Calculated properties

Zr2TiAu (P4/mmm, No. 123), neutral Zr vacancy (V_Zr), 32-atom supercell by DFT (r2SCAN) -> mean outward displacement of first-shell atoms from the defect site 0.017 Å, maximum host-atom displacement Δr_max 0.192 Å
Y5S7 (C2/m, No. 12), neutral S vacancy (V_S) (site 4 of 4), 36-atom supercell by DFT (r2SCAN) -> mean outward displacement of first-shell atoms from the defect site 0.057 Å, maximum host-atom displacement Δr_max 0.093 Å
Mg2InN (R-3m, No. 166), neutral In vacancy (V_In), 28-atom supercell by DFT (r2SCAN) -> mean outward displacement of first-shell atoms from the defect site -0.050 Å, maximum host-atom displacement Δr_max 0.248 Å
Sc3PdAg3O8 (C2/m, No. 12), neutral Sc vacancy (V_Sc) (site 2 of 2), 30-atom supercell by DFT (r2SCAN) -> mean outward displacement of first-shell atoms from the defect site 0.197 Å, maximum host-atom displacement Δr_max 0.308 Å
Ir2Zn2Ga (P4/mbm, No. 127), neutral Zn vacancy (V_Zn), 30-atom supercell by DFT (r2SCAN) -> mean outward displacement of first-shell atoms from the defect site -0.017 Å, maximum host-atom displacement Δr_max 0.136 Å
AlB3N3As (Pm, No. 6), neutral N vacancy (V_N) (site 2 of 3), 32-atom supercell by DFT (r2SCAN) (remark: doubtful: the result may have an error that comes from the set-up or the analysis) -> mean outward displacement of first-shell atoms from the defect site 0.165 Å
TiFe7 (Im-3m), neutral Fe vacancy (next to 6 Fe and 2 Ti), 32-atom cell by DFT (r2SCAN) (remark: doubtful) -> mean outward displacement of first-shell atoms from the defect site -0.111 Å, maximum host-atom displacement Δr_max 0.209 Å
ordered Cd0.75Zn0.25Se0.5Te0.5 (Pmm2, No. 25), neutral Cd on the Te site (Cd_Te) (next to 4 Cd), 32-atom supercell by hybrid DFT (HSE06) -> mean outward displacement of first-shell atoms from the defect site -0.038 Å, maximum host-atom displacement Δr_max 0.752 Å
Mo7Ag (P4/mmm, No. 123), neutral Ag on the Mo site (Ag_Mo) (site 3 of 3), 32-atom supercell by DFT (r2SCAN) -> mean outward displacement of first-shell atoms from the defect site 0.085 Å, maximum host-atom displacement Δr_max 0.088 Å
Ti2Rh5Si (Pbam, No. 55), neutral Si on the Rh site (Si_Rh) (next to 6 Rh, 2 Si and 4 Ti), 32-atom supercell by DFT (r2SCAN) -> mean outward displacement of first-shell atoms from the defect site -0.016 Å, maximum host-atom displacement Δr_max 0.171 Å
CsCl-type RhGa, neutral Ga vacancy (V_Ga), 32-atom supercell by DFT (r2SCAN) -> mean outward displacement of first-shell atoms from the defect site 0.048 Å, maximum host-atom displacement Δr_max 0.098 Å
ZnTiN2 (I-42d, No. 122), neutral Ti vacancy (V_Ti), 40-atom supercell by DFT (r2SCAN) -> mean outward displacement of first-shell atoms from the defect site 0.304 Å, maximum host-atom displacement Δr_max 0.310 Å
Nb2MoAlC2 (P3m1, No. 156), neutral Mo vacancy (V_Mo) (3-fold site), 48-atom supercell by DFT (r2SCAN) -> mean outward displacement of first-shell atoms from the defect site -0.046 Å, maximum host-atom displacement Δr_max 0.098 Å
TaMo3Se7Te (P3m1, No. 156), neutral Mo vacancy (V_Mo) (site 3 of 3), 36-atom supercell by r2SCAN+rVV10 -> mean outward displacement of first-shell atoms from the defect site 0.073 Å, maximum host-atom displacement Δr_max 0.184 Å
MgNi9Ge2 (P4/mmm, No. 123), neutral Ge vacancy (V_Ge), 48-atom supercell by DFT (r2SCAN) -> mean outward displacement of first-shell atoms from the defect site -0.041 Å, maximum host-atom displacement Δr_max 0.065 Å
Sc3Ir2Cu (Cmmm), neutral Ir vacancy, 24-atom cell by DFT (r2SCAN) -> mean outward displacement of first-shell atoms from the defect site -0.027 Å, maximum host-atom displacement Δr_max 0.096 Å
ordered Cd0.5Zn0.5S0.5Se0.5 (Pmm2, No. 25), neutral S vacancy (V_S) (site 1 of 3), 24-atom supercell by DFT (r2SCAN) -> mean outward displacement of first-shell atoms from the defect site -0.236 Å, maximum host-atom displacement Δr_max 0.644 Å
ordered CdS0.75Se0.25 (P3m1, No. 156), neutral Cd vacancy (V_Cd) (site 3 of 4), 32-atom supercell by DFT (r2SCAN) -> mean outward displacement of first-shell atoms from the defect site -0.103 Å, maximum host-atom displacement Δr_max 0.278 Å
LaAg2Sn2 (I4/mmm), neutral Sn-on-Ag antisite, 25-atom cell by DFT (r2SCAN) -> mean outward displacement of first-shell atoms from the defect site 0.131 Å, maximum host-atom displacement Δr_max 0.176 Å
BaLaAuTe3 (P21/m, No. 11), neutral Te vacancy (V_Te) (next to 3 Au, 2 Ba and 1 La), 24-atom supercell by DFT-PBEsol -> mean outward displacement of first-shell atoms from the defect site -0.220 Å, maximum host-atom displacement Δr_max 0.636 Å
ordered HfS0.5Se1.5 (P3m1, No. 156), neutral Se vacancy (V_Se) (site 2 of 3), 24-atom supercell by r2SCAN+D3(BJ) -> mean outward displacement of first-shell atoms from the defect site 0.056 Å, maximum host-atom displacement Δr_max 0.056 Å
ordered Cd0.25Hg0.25Zn0.5Se (P-42m, No. 111), neutral Hg vacancy (V_Hg), 32-atom supercell by DFT-PBEsol -> mean outward displacement of first-shell atoms from the defect site -0.258 Å, maximum host-atom displacement Δr_max 0.275 Å
ordered PtSSe0.6Te0.4 (P3m1, No. 156), neutral Pt on the Se site (Pt_Se) (site 2 of 3), 45-atom supercell by r2SCAN+D3(BJ) (remark: doubtful: the result may have an error that comes from the set-up or the analysis) -> mean outward displacement of first-shell atoms from the defect site -0.089 Å
inverse Heusler Mn2CoSb, neutral Sb on the Co site (Sb_Co), 32-atom supercell by DFT (r2SCAN) (remark: doubtful: the cell may not be fully relaxed) -> mean outward displacement of first-shell atoms from the defect site 0.160 Å, maximum host-atom displacement Δr_max 0.257 Å
DyCuSb2 (P4/nmm), neutral Cu-on-Sb antisite (8-fold site), 32-atom cell by DFT-PBEsol -> mean outward displacement of first-shell atoms from the defect site -0.084 Å, maximum host-atom displacement Δr_max 0.217 Å
K2Ag2TiSe4 (C222, No. 21), neutral Ti on the Ag site (Ti_Ag) (site 2 of 2), 36-atom supercell by DFT (r2SCAN) -> mean outward displacement of first-shell atoms from the defect site -0.164 Å, maximum host-atom displacement Δr_max 0.237 Å
HfFe2Ge (Fm-3m, No. 225), neutral Ge vacancy (V_Ge), 32-atom supercell by DFT (r2SCAN) (remark: doubtful: the run may have ended in a false, metastable or unconverged electronic or spin state) -> mean outward displacement of first-shell atoms from the defect site -0.306 Å, maximum host-atom displacement Δr_max 0.306 Å
Li6CuB4O10 (P1, No. 1), neutral Li vacancy (V_Li) (site 2 of 6), 42-atom supercell by DFT (r2SCAN) -> mean outward displacement of first-shell atoms from the defect site -0.059 Å, maximum host-atom displacement Δr_max 1.169 Å
Ti8CN3 (P-4m2, No. 115), neutral Ti vacancy (V_Ti) (site 1 of 4), 24-atom supercell by DFT (r2SCAN) -> mean outward displacement of first-shell atoms from the defect site 0.042 Å, maximum host-atom displacement Δr_max 0.147 Å
TiCu2Al3 (Pm, No. 6), neutral Ti on the Al site (Ti_Al) (site 1 of 3), 24-atom supercell by DFT (r2SCAN) -> mean outward displacement of first-shell atoms from the defect site 0.006 Å, maximum host-atom displacement Δr_max 0.088 Å
NbMnAu2 (P4/mmm, No. 123), neutral Au vacancy (V_Au), 32-atom supercell by DFT-PBEsol -> mean outward displacement of first-shell atoms from the defect site -0.045 Å, maximum host-atom displacement Δr_max 0.053 Å
KSO4 (P-1, No. 2), neutral O vacancy (V_O) (site 1 of 4), 24-atom supercell by DFT (r2SCAN) -> mean outward displacement of first-shell atoms from the defect site 0.604 Å, maximum host-atom displacement Δr_max 0.992 Å